orthorhombic AuAl (Pnma, #62) by HSE06 → computed Eg 0.00 eV [lab value: AuAl (phase not stated): band gap 0 eV (metallic, no gap)]
cubic NbRhCo4 (F-43m, #216), neutral H(i), 24-atom cell by r2SCAN → electronic DOS in a window of about ±0.4 eV centered on the Fermi energy 0.967 states/eV per atom, spin polarization around the Fermi energy -59.64 %, cell spin magnetic moment 27.07 μB, maximum spin magnetic moment on a single atom 1.791 μB
tetragonal CaY3Si8 (P-4m2, #115) by r2SCAN → electronic DOS in a window of about ±0.4 eV centered on the Fermi energy 0.351 states/eV per atom
tetragonal HgZn2Te3(100) (I-4m2, #119), 4.4 Å film by MS1 → ionization potential (IP) 5.16 eV
orthorhombic BeZnSe2(010) (Pmn21, #31), 7.6 Å film by HLE17 → ionization potential (IP) 7.14 eV
monoclinic Ti4TaNb3C8 (C2/m, #12), neutral v(Ti) (site 1 of 2), 48-atom cell, from the pure elements by r2SCAN-L (remark: doubtful: it includes the strain energy of another functional's geometry) → defect formation energy 6.15 eV
orthorhombic Nb5B2P (Fmmm, #69), As(P), 1 in 4 by HSE06 → substitution energy E_sub 0.82 eV
tetragonal Sc5Ag4Zn(110) (P4/mmm, #123), 4.8 Å film by HSE06 → E_vac − EF 3.70 eV
Au4In3Sb3 (P3m1), neutral Au vacancy (site 4 of 4), 30-atom cell, from the pure elements by r2SCAN → defect formation energy 0.39 eV
CsFeGaF6 (P312), (11-20) surface, 5.4 Å film by HISS (remark: doubtful: it includes the strain energy of another functional's geometry) → surface energy per unit area 0.31 J m-2
cubic CrIr3(111) (Pm-3m, #221), 8.7 Å film by PBEsol → electronic DOS in a window of about ±0.2 eV centered on the Fermi energy 1.097 states/eV per atom, spin polarization around the Fermi energy 15.88 %, maximum spin magnetic moment on a single atom 1.698 μB
tetragonal Sc2Zn(100) (I4/mmm, #139), 8.1 Å film by LDA → electronic DOS in a window of about ±0.2 eV centered on the Fermi energy 1.337 states/eV per atom
tetragonal Cs2RbNbOF5(100) (I4mm, #107), 6.6 Å film by PBEsol → surface energy per unit area 0.21 J m-2
rhombohedral dibismuth tritelluride (R-3m, #166), S(Te) (3-fold site), 1 in 21 by r2SCAN+D3(BJ) → substitution energy E_sub -0.15 eV
HgZnO2 (R-3m), (10-10) surface, 5.5 Å film by HSE03 → ionization potential (IP) 5.70 eV
tetragonal Nb2Fe (I4/mmm, #139) by r2SCAN → average volume per atom 16.0 Å^3/atom